hexagonal Al3Hf3PtSi2 (space group P-62m) by r²SCAN → occupation n_5d per Hf atom 3.2, occupied Hf 5d band center relative to the Fermi level -2.79 eV, occupation n_5d per Pt atom 8.9, occupied Pt 5d band center relative to the Fermi level -5.05 eV, occupation n_3p per Al atom 2.2, occupied Al 3p band center relative to the Fermi level -4.42 eV